Simulation summary

Compound	Symmetry	System	experiment	Functional	Remark	Result
triclinic ScSbSe2Te	P1, triclinic	V(Sc) (q = 0) (next to 3 Se and 3 Te), 30-site supercell, all Δμ = 0 relative to the elemental phases	-	rVV10	-	formation energy 4.13 eV
tetragonal Sr2RuPt3Ge4	P-4m2, tetragonal	Ni(Pt) (4-fold site), on 1 of 9 sublattice sites	-	PET-OMat-S (machine-learned potential)	-	ΔE_sub 0.94 eV
monoclinic Fe2PdNi6	C2/m, monoclinic	(001) surface plane, 21.4 Å thin film	-	LDA	-	magnetization M 1.06 Bohr magnetons per atom
triclinic TaTe4I	P-1, triclinic	P(Te) (site 3 of 4), 6.25% P-doped	-	HSE06+D3(BJ)	-	theoretical ε(lowest unoccupied) − ε(highest occupied) 0.000 eV
monoclinic Ag2Ga2S3O	C2, monoclinic	-	-	SevenNet-l3i5 (machine-learned potential)	-	average volume per atom 19.9 A^3/atom
rhombohedral LaPd2Ga	R-3m, rhombohedral	-	-	r2SCAN+SOC	-	D(E) averaged from about 0.2 eV below to about 0.2 eV above E_F 0.518 states/eV per atom; mean Fermi velocity ⟨v_F⟩ 5.397 10⁵ m/s
trigonal SbTe	P-3m1, trigonal	Pd(Sb) (site 2 of 3), on 1 of 24 sublattice sites	-	BEEF-vdW	doubtful: it includes the strain energy of another functional's geometry	ΔE_sub 0.33 eV
tetragonal Pt5PbSi	P4/mmm, tetragonal	As(Si), on 1 of 4 sublattice sites	-	r2SCAN+SOC	-	D(E) averaged from about 0.4 eV below to about 0.4 eV above E_F 0.245 states/eV per atom
rhombohedral HfTi3C2N2	R3m, rhombohedral	(11-20) surface plane, 7.7 Å thin film	-	HSE06	-	theoretical E_gap 0.00 eV
Pd8AgTe2	C2/m	-	-	PBEsol	-	smallest interatomic separation 2.597 Å
rhombohedral ZrTi3C3N	R3m, rhombohedral	V(C) (q = 0) (site 1 of 3), 32-atom simulation cell	-	TASK	-	D(E) averaged from about 0.4 eV below to about 0.4 eV above E_F 0.226 states/eV per atom
orthorhombic Cu2ZnGeS4	-	Ca(Cu), on 1 of 8 sublattice sites	undoped Cu2ZnGeS4 (wurtz-stannite, Pmn21): band gap 2.02 eV (300 K, indirect, average or recommended value)	r2SCAN+rVV10	-	theoretical widest band gap in the vicinity of the Fermi level 0.583 eV; theoretical ε(lowest unoccupied) − ε(highest occupied) 0.000 eV
tetragonal La2PdAgSb4	P-4m2, tetragonal	Li(Pd), on 1 of 4 sublattice sites	-	r2SCAN-L	doubtful: it includes the strain energy of another functional's geometry	ΔE_sub -0.55 eV
tetragonal MgZnGeSiAs4	I-4, tetragonal	-	-	PBEsol	-	volumetric mass density 4.426 g/cm3; average nearest-neighbor distance ⟨d_NN⟩ 2.420 Å; a 5.755 Å; lattice parameter c 11.11 Å; average bond length from Zn to its 4 closest atoms 2.474 Å; average bond length from Mg to its 4 closest atoms 2.572 Å
monoclinic HfSTe	P2/m, monoclinic	two-dimensional crystal, 4-layer slab	-	r2SCAN+D3(BJ)	-	average nearest-neighbor distance ⟨d_NN⟩ 2.652 Å; thickness t measured between outermost atomic centres 23.27 Å; average spacing between adjacent layers 6.505 Å
orthorhombic TaMo2BC	Pmc21, orthorhombic	-	-	PET-MAD-S 1.6 (machine-learned potential)	-	compression modulus 282 GPa
tetragonal Sr2CuNi3P4	P-4m2, tetragonal	Ni(P) (q = 0) (site 2 of 3), 30-atom simulation cell	-	HSE06	-	D(E) averaged from about 0.4 eV below to about 0.4 eV above E_F 0.339 states/eV per atom
trigonal ordered GeS0.5Se0.5	P3m1, trigonal	S(Se) (q = 0) (site 1 of 3), 48-site supercell, all Δμ = 0 relative to the elemental phases	-	HSE06	doubtful: it includes the strain energy of another functional's geometry	formation energy -0.04 eV
hexagonal Zr4GaSnN2	P-6m2, hexagonal	V(N) (q = 0), 32-site supercell, all Δμ = 0 relative to the elemental phases	-	mBEEF	doubtful: it includes the strain energy of another functional's geometry	formation energy 4.22 eV
ilmenite-type ZnGeO3	R-3, rhombohedral	Cu(Ge), on 1 of 8 sublattice sites	-	PBEsol+DMFT	-	maximum PM-phase persistent d-shell moment 0.476 μ_B; largest instantaneous d-shell magnetic moment 0.984 μ_B
orthorhombic Ge9C	Imm2, orthorhombic	(100) surface plane, 3.8 Å thin film	-	HSE06	-	theoretical minimum vertical band gap 1.333 eV
orthorhombic Co4Pt3Ni	Immm, orthorhombic	-	-	PBEsol	-	isotropic aggregate V_P 5.154 km/s; aggregate shear-wave velocity V_S 2.721 km/s; Θ_D (elastic) 392.0 K
monoclinic Hf2Ti2VSe10	C2/m, monoclinic	two-dimensional crystal, 1 monolayer	-	rVV10	-	magnetization M 0.09 Bohr magnetons per atom
TaVGe	Pnma	Zr substituting for V, 25% Zr	-	r2SCAN	-	D(E) averaged from about 0.4 eV below to about 0.4 eV above E_F 0.377 states/eV per atom